TASK gives Zn2HgMgSe4 (No. 156) a calculated smallest direct gap of 1.721 eV.
DFT (PBEsol) gives Pb3SSe2 (No. 164) a calculated smallest direct gap of 0.172 eV.
RS-DDH+SOC gives KNa2H3 (Immm) a calculated smallest direct gap of 5.471 eV.
DD-r2SCANH gives GaAl2BP4 (P3m1) (+1.5% biaxial strain in the (0001) plane) a calculated smallest direct gap of 1.444 eV.
HISS gives Al2PSb (Pmc21) (+1.2% uniaxial strain along [001]) a calculated smallest direct gap of 1.753 eV.
hybrid DFT (HSE06) gives BaZrS3 (R-3c) a calculated smallest direct gap of 1.729 eV. In the lab, BaZrS3 (perovskite, Pnma) shows a band gap of 1.73 eV (direct, UV-Vis and photoluminescence).
DFT (PBEsol) predicts that Zn2NaRbAs2 (No. 164) (fixed RbNaZn2P2 cell) has a calculated smallest direct gap of 0.558 eV.
TASK gives Al2B6N5P3 (P3m1) a calculated smallest direct gap of 1.353 eV.
r2SCAN+D3(BJ) predicts that Na2K4PSb (No. 187) has a calculated smallest direct gap of 0.701 eV.
DFT (r2SCAN) gives Ga3Al3P4Bi2 (No. 25) a calculated smallest direct gap of 0.529 eV.
DFT (r2SCAN) predicts that rhombohedral GeTe (+1% uniaxial deformation along [11-20]) has a calculated smallest direct gap of 0.837 eV.
HSE06+D3 predicts that Ba2Al2Se5 (P-3m1) has a calculated smallest direct gap of 2.679 eV.
PBE0 predicts that GaInScN3 (No. 156) (-0.75% uniaxial deformation along [0001]) has a calculated smallest direct gap of 3.640 eV.
PBEsol+D3(BJ) predicts that CuLa2LiO2S2 (No. 115) has a calculated smallest direct gap of 2.155 eV.
evGW0@r2SCAN predicts that GaAgSe2 (No. 115) (+2.4% uniaxial deformation along [110]) has a calculated smallest direct gap of 0.816 eV. As measured, unstrained GaAgSe2 (I-42d) has a band gap of 1.8 eV.
hybrid DFT (HSE06) predicts that SnB2TiO6 (No. 148) ((11-20)-plane biaxial strain: -1.6%) has a calculated smallest direct gap of 3.055 eV.